crystal & system & theory & remark & result \\
\hline
gas-phase reaction Ru(C2H5)Cp(CO) + Si(OH)(NH2)3 → RuH(OSi(NH2)3)(C2H5)Cp(CO) & second reactant: a molecular model of a silanol on nitride; surface modeled: silicon nitride & ωB97M-V//ωB97X-D3(BJ) & - & κ$_{Eck}$ at 100 °C for the highest-lying TS 2.2; κ$_{Eck}$ at 200 °C for the highest-lying TS 1.6; κ$_{Eck}$ at 300 °C for the highest-lying TS 1.4; κ$_{Eck}$ at 400 °C for the highest-lying TS 1.3 \\
the gas-phase reaction Ir(allyl)(cod) → Ir(cod) + allyl & cod: 1,5-cyclooctadiene & a collision-limit estimate on ωB97M-V//PBE0-D3(BJ) & not checked against measurements & log₁₀ of the upper-bound high-pressure-limit rate coefficient in s⁻¹ at 200 °C -21.9; log₁₀ of the upper-bound high-pressure-limit rate coefficient in s⁻¹ at 300 °C -14.6; log₁₀ of the upper-bound high-pressure-limit rate coefficient in s⁻¹ at 400 °C -9.4 \\
dissociative electron attachment to gas-phase SO$_{2}$H$_{2}$ giving S(O)H$_{2}$⁻ (a weakly bound complex of fragments) + O & - & B2GP-PLYP-D3(BJ)//ωB97X-D3(BJ) & not checked against measurements & thermochemical onset at 0 K 3.50 eV \\
rock salt AlN with Ca on 12.5% of the cation sites and Zr on 12.5% of the cation sites & stress-free, one quasi-random Al36Ca6Zr6N48 cell & DFT-LDA & not checked against measurements & a-axis lattice parameter 4.213 Å \\
wurtzite AlN with Zr on 6.25% of the cation sites and compensating vacancies on 2.08% of the cation sites & (0001) film at -2% biaxial strain, one quasi-random Al44Zr3N48 cell, single domain & DFT (PBEsol) & the same calculation in r2SCAN+rVV10 missed its lab check & effective piezoelectric coefficient d$_{33}$,f of a clamped film along the film normal 6.74 pm/V \\
aqueous Si-Ge scission with OH⁻ as the etching species (SiH$_{2}$(OH)-Ge(SiH$_{3}$)$_{3}$ cluster for SiGe) & adduct-free direct pathway, 1 M etchant, 3 added explicit waters & r²SCAN-D4/SMD//B3LYP-D4 & this method missed its lab check & Gibbs free energy of association of the separated reactants into the reactant complex at 25 °C -19.8 kJ/mol; Gibbs free energy ΔG of transition state 1 (where Si–O forms, Si–Ge breaks and H is transferred) relative to the reactants at infinite separation at 25 °C 39.0 kJ/mol; free energy at 25 °C of the bond-cleaved intermediate with a new group on the centre, relative to the isolated reactants -59.9 kJ/mol; Gibbs free energy of the second transition state (H transfer) relative to the separated reactants at 25 °C -37.0 kJ/mol; Gibbs free energy of the product complex relative to the separated reactants at 25 °C -76.7 kJ/mol \\
P-site-doped InP (F-43m) with 3.1×10²⁰ Te atoms per cm³ (1.56% of that sublattice) & neutral dopants in a periodic supercell, lattice constants fixed at the undoped r2SCAN+rVV10 values, without SOC & r2SCAN meta-GGA & not checked against measurements & zone-folding-corrected Fermi velocity ratio v$_{F}$(doped)/v$_{F}$(undoped band) 1; spectral weight of the band crossing E$_{F}$ after unfolding 99 %; Te band character at E$_{F}$ 0.7 %; projected weight of the undoped band on the atom to be replaced, at the Fermi surface 0.6 % \\
F-doped amorphous In-Zn-O (one F_O, In:Zn = 1:3) & Fermi level at the conduction-band minimum, relative to ½F$_{2}$ and ½O$_{2}$ & r2SCAN meta-GGA & a learned potential made the glass; not checked against measurements; the sites that gave a value needn't be typical; some sites trap no further electrons; some of its traps are shallow in r2SCAN, and may ionise in a larger cell & formation energy spread (1σ) over sites at charge -1 0.80 eV \\
amorphous Al2O3 with 7.2 OH per nm² & etch step *Al + *OH + HCl(g) + H2O(g) → *Al-Cl + H2O(g) + H2O(g) (HCl turning OH into H2O, with H2O as the proton's relay), 1.11 nm² cell & RPBE//r²SCAN+rVV10 & not checked against measurements; one patch of a glass that a learned potential made; other bonds change too; the surface is metastable, as it has a lower form & energy of the separated products relative to the separated reactants -0.41 eV; energy of the adsorbed products relative to the separated reactants, before desorption -0.70 eV; desorption energy of the two gaseous products together 0.29 eV \\
bare AlN(10-10) & surface Al atom (bonded to 3 N, and to C of the adsorbate; level with the adsorbate-free surface's top heavy atom; one of 2 alike) beside intact adsorbed RuCp2, coverage 1.08 per nm² & r²SCAN+rVV10 & partly dissociated, with a bond stretched by over 18% & min. Al-N bond distance 1.80 Å; longest Al-N bond distance 1.89 Å; substrate–adsorbate bond distance d(Al–C) 2.31 Å \\
single Mo interstitial in amorphous SiOₓ, x = 1.5 & net charge 0, mean of the cells & r2SCAN meta-GGA & the glass is a bond-switching model & net spin moment at the initial site of the migration path 0 μ_B; d$_{min}$(Mo–X), X = any atom, migration initial state 2.20 Å; strain energy of the amorphous host at the initial state of the hop 4.49 eV \\
gaseous MoO2S⁻ & doublet, anion of: dioxosulfidomolybdenum & ωB97X-D3(BJ) & - & distance between the central Mo atom and a coordinating O atom 1.714 Å; interatomic distance d(Mo-S) 2.186 Å; angle subtended at Mo by two O atoms 118 deg; angle subtended at Mo by O and S 121 deg \\